{"compound": "Ge(110) with a monolayer of H (one on each outermost Ge atom)", "system": "etch step (*Ge)(*GeH)GeF2 + HF(g) + HF(g) → (*Ge)GeF3 + *GeH2 + HF(g) (HF breaking the Ge-Ge chain bond, with a second HF as the proton's relay; once the site has reacted with 1 HF), 1.36 nm² slab model", "method": "r2SCAN+rVV10", "ΔE_ZPE, adsorbed reactant to TS [eV]": -0.18, "ZPE correction to the transition-state energy relative to the separated reactants [eV]": -0.02, "vibrational zero-point term in the energy of co-adsorption of both unreacted molecules [eV]": 0.16, "ZPVE term in ΔEr (sep. reactants → sep. products) [eV]": 0.02}